Relaxed structures from a DFT study of As on Ga's site next to Be on Ga's site in GaAs (F-43m)

They can include metastable forms, forms that only their symmetry keeps from distorting, and reference structures, such as a clean host or a free molecule. Many lattices were held, and may come from another functional. Learned potentials proposed many of the starting structures, and made any amorphous part.

A supercell with the defect (33 As, 1 Be and 30 Ga atoms, charge +1), relaxed in r2SCAN:
64
Lattice="0 0 -11.3358 11.3362 0 0 0 -11.3362 0" pbc="T T T"
Ga 2.856 -8.515 -11.313
Ga 8.503 -8.504 -11.322
Ga 0.106 -5.662 -11.282
Be 2.871 -2.922 -11.299
Ga 8.49 -2.78 -11.315
Ga 0.004 -0.022 -11.333
Ga 5.636 -0.03 -11.306
As 1.512 -4.171 -9.983
As 4.144 -1.485 -10.026
As 1.428 -9.937 -9.917
As 7.074 -9.927 -9.919
As 4.259 -7.074 -9.911
As 9.927 -7.064 -9.926
As 7.086 -4.248 -9.932
As 9.933 -1.416 -9.898
Ga 8.497 -11.331 -8.504
Ga 0.016 -8.495 -8.503
Ga 5.665 -8.5 -8.505
Ga 8.491 -5.664 -8.511
Ga 2.814 -5.643 -8.525
Ga 0.04 -2.862 -8.537
Ga 5.62 -2.812 -8.55
Ga 2.864 -0.03 -8.534
As 4.251 -9.928 -7.096
As 9.916 -9.92 -7.083
As 1.432 -7.072 -7.073
As 7.083 -7.083 -7.087
As 9.93 -4.251 -7.109
As 4.237 -4.248 -7.084
As 1.421 -1.42 -7.105
As 7.072 -1.414 -7.098
Ga 0.059 -11.312 -5.691
Ga 5.666 -11.332 -5.672
Ga 2.847 -8.504 -5.667
Ga 8.495 -8.502 -5.675
Ga 5.659 -5.664 -5.68
Ga 11.291 -5.687 -5.683
Ga 8.472 -2.887 -5.699
Ga 2.855 -2.78 -5.679
As 7.087 -9.92 -4.254
As 9.904 -1.4 -4.266
As 1.435 -9.921 -4.231
As 4.244 -7.064 -4.244
As 9.924 -7.109 -4.246
As 1.442 -4.274 -4.238
As 7.061 -4.251 -4.242
As 4.272 -1.416 -4.237
Ga 8.487 -5.687 -2.88
Ga 8.479 -11.312 -2.775
Ga 0.012 -8.508 -2.822
Ga 5.667 -8.495 -2.818
Ga 5.633 -2.862 -2.794
As 0.026 -2.813 -2.808
Ga 2.837 -0.022 -2.83
Ga 2.888 -5.663 -2.727
As 4.252 -9.936 -1.405
As 9.939 -9.921 -1.399
As 1.435 -7.109 -1.399
As 7.097 -7.072 -1.402
As 9.932 -4.274 -1.392
As 7.065 -1.42 -1.413
As 4.187 -4.171 -1.322
As 1.541 -1.515 -1.293
Ga 5.645 -5.643 -0.019

A supercell with the defect (33 As, 1 Be and 30 Ga atoms, charge +1), relaxed in HSE06:
64
Lattice="0 0 -11.3358 11.3362 0 0 0 -11.3362 0" pbc="T T T"
Ga 2.857 -8.514 -11.313
Ga 8.501 -8.502 -11.324
Ga 0.108 -5.66 -11.285
Be 2.867 -2.919 -11.302
Ga 8.492 -2.781 -11.315
Ga 0.003 -0.022 -11.333
Ga 5.633 -0.034 -11.304
As 1.517 -4.167 -9.99
As 4.138 -1.494 -10.032
As 1.428 -9.937 -9.918
As 7.074 -9.929 -9.92
As 4.26 -7.076 -9.91
As 9.928 -7.062 -9.929
As 7.089 -4.249 -9.932
As 9.934 -1.417 -9.898
Ga 5.62 -2.813 -8.551
Ga 8.498 -11.333 -8.503
Ga 0.015 -8.496 -8.504
Ga 5.667 -8.503 -8.502
Ga 8.494 -5.666 -8.509
Ga 2.816 -5.642 -8.527
Ga 0.044 -2.864 -8.54
Ga 2.866 -0.034 -8.537
As 4.25 -9.93 -7.096
As 9.916 -9.921 -7.082
As 1.431 -7.069 -7.075
As 7.083 -7.084 -7.086
As 4.238 -4.249 -7.083
As 9.931 -4.249 -7.109
As 1.422 -1.42 -7.106
As 7.072 -1.415 -7.098
Ga 0.06 -11.313 -5.69
Ga 5.667 -11.333 -5.671
Ga 2.846 -8.503 -5.668
Ga 8.496 -8.503 -5.674
Ga 5.66 -5.666 -5.677
Ga 11.291 -5.684 -5.681
Ga 8.473 -2.886 -5.697
Ga 2.855 -2.781 -5.678
As 7.088 -9.921 -4.253
As 9.914 -1.406 -4.256
As 1.434 -9.921 -4.232
As 4.24 -7.062 -4.242
As 9.924 -7.108 -4.247
As 1.434 -4.266 -4.231
As 7.06 -4.248 -4.241
As 4.272 -1.417 -4.236
Ga 8.487 -5.684 -2.882
Ga 8.479 -11.313 -2.773
Ga 0.01 -8.508 -2.823
Ga 5.666 -8.495 -2.819
Ga 5.63 -2.864 -2.789
As 0.028 -2.812 -2.806
Ga 2.836 -0.023 -2.831
Ga 2.886 -5.661 -2.724
As 4.252 -9.937 -1.406
As 9.937 -9.92 -1.399
As 1.433 -7.11 -1.401
As 7.095 -7.068 -1.404
As 9.938 -4.266 -1.402
As 7.064 -1.42 -1.412
As 4.181 -4.166 -1.316
As 1.537 -1.521 -1.296
Ga 5.644 -5.641 -0.017

A supercell with the defect (33 As, 1 Be and 30 Ga atoms, charge +1), relaxed in PBEsol:
64
Lattice="0 0 -11.3358 11.3362 0 0 0 -11.3362 0" pbc="T T T"
Ga 2.859 -8.516 -11.31
Ga 8.502 -8.504 -11.325
Ga 0.109 -5.664 -11.284
Be 2.873 -2.925 -11.297
Ga 8.495 -2.783 -11.316
Ga 5.636 -0.033 -11.305
As 1.516 -4.166 -9.99
As 4.135 -1.489 -10.035
As 1.429 -9.937 -9.917
As 7.073 -9.928 -9.92
As 4.26 -7.073 -9.91
As 9.925 -7.062 -9.928
As 7.086 -4.248 -9.934
As 9.935 -1.414 -9.898
Ga 5.618 -2.814 -8.552
Ga 8.499 -11.331 -8.505
Ga 0.016 -8.495 -8.504
Ga 5.667 -8.501 -8.503
Ga 8.492 -5.663 -8.509
Ga 2.813 -5.642 -8.525
Ga 0.043 -2.863 -8.54
Ga 2.865 -0.033 -8.534
As 4.25 -9.928 -7.097
As 9.915 -9.919 -7.084
As 1.431 -7.07 -7.074
As 7.083 -7.083 -7.087
As 4.236 -4.248 -7.084
As 9.93 -4.247 -7.111
As 1.422 -1.422 -7.106
As 7.067 -1.411 -7.104
Ga 0.059 -11.312 -5.69
Ga 5.665 -11.331 -5.671
Ga 2.845 -8.504 -5.668
Ga 8.496 -8.501 -5.674
Ga 5.661 -5.664 -5.678
Ga 11.291 -5.682 -5.681
Ga 8.471 -2.881 -5.7
Ga 2.854 -2.783 -5.675
As 7.086 -9.919 -4.255
As 9.902 -1.394 -4.268
As 1.436 -9.922 -4.23
As 4.242 -7.063 -4.245
As 9.923 -7.107 -4.247
As 1.447 -4.28 -4.239
As 7.059 -4.247 -4.242
As 4.272 -1.415 -4.235
Ga 8.488 -5.682 -2.879
Ga 8.48 -11.312 -2.774
Ga 0.009 -8.508 -2.825
Ga 5.666 -8.495 -2.818
Ga 5.63 -2.863 -2.792
As 0.028 -2.811 -2.806
Ga 2.835 -0.026 -2.825
Ga 2.886 -5.664 -2.725
As 4.253 -9.937 -1.405
As 9.94 -9.922 -1.398
As 1.435 -7.115 -1.399
As 7.095 -7.069 -1.403
As 9.931 -4.279 -1.388
As 7.063 -1.422 -1.413
As 4.18 -4.166 -1.318
As 1.556 -1.523 -1.278
Ga 5.644 -5.642 -0.021
Ga 0.009 -0.025 0

A supercell with the defect (33 As, 1 Be and 30 Ga atoms, charge +1), relaxed in RPBE:
64
Lattice="0 0 -11.3358 11.3362 0 0 0 -11.3362 0" pbc="T T T"
Ga 2.86 -8.517 -11.309
Ga 8.503 -8.504 -11.326
Ga 0.113 -5.661 -11.284
Be 2.87 -2.923 -11.3
Ga 8.496 -2.783 -11.318
Ga 5.633 -0.037 -11.304
As 1.525 -4.157 -9.999
As 4.125 -1.5 -10.045
As 1.428 -9.938 -9.915
As 7.073 -9.929 -9.921
As 4.261 -7.073 -9.909
As 9.927 -7.06 -9.929
As 7.086 -4.248 -9.935
As 9.936 -1.415 -9.898
Ga 5.613 -2.813 -8.557
Ga 8.499 -11.331 -8.505
Ga 0.015 -8.493 -8.504
Ga 5.667 -8.501 -8.503
Ga 8.491 -5.663 -8.51
Ga 2.811 -5.64 -8.528
Ga 0.046 -2.865 -8.544
Ga 2.866 -0.037 -8.536
As 4.249 -9.929 -7.097
As 9.916 -9.92 -7.083
As 1.43 -7.067 -7.074
As 7.084 -7.083 -7.086
As 4.235 -4.248 -7.084
As 9.931 -4.245 -7.113
As 1.42 -1.422 -7.106
As 7.065 -1.412 -7.105
Ga 0.059 -11.312 -5.69
Ga 5.665 -11.331 -5.671
Ga 2.844 -8.503 -5.666
Ga 8.496 -8.501 -5.674
Ga 5.66 -5.663 -5.679
Ga 11.29 -5.68 -5.68
Ga 8.469 -2.88 -5.701
Ga 2.852 -2.783 -5.674
As 7.087 -9.919 -4.254
As 9.905 -1.397 -4.265
As 1.437 -9.925 -4.227
As 4.241 -7.06 -4.243
As 9.924 -7.107 -4.246
As 1.444 -4.277 -4.235
As 7.057 -4.245 -4.24
As 4.272 -1.415 -4.234
Ga 8.489 -5.68 -2.88
Ga 8.48 -11.313 -2.775
Ga 0.009 -8.509 -2.825
Ga 5.666 -8.493 -2.819
Ga 5.626 -2.864 -2.788
As 0.03 -2.809 -2.804
Ga 2.833 -0.03 -2.82
Ga 2.886 -5.661 -2.721
As 4.255 -9.938 -1.405
As 9.943 -9.925 -1.398
As 1.435 -7.117 -1.399
As 7.096 -7.067 -1.404
As 9.935 -4.278 -1.39
As 7.064 -1.422 -1.414
As 4.171 -4.157 -1.309
As 1.564 -1.533 -1.27
Ga 5.641 -5.64 -0.023
Ga 0.014 -0.03 -0.001
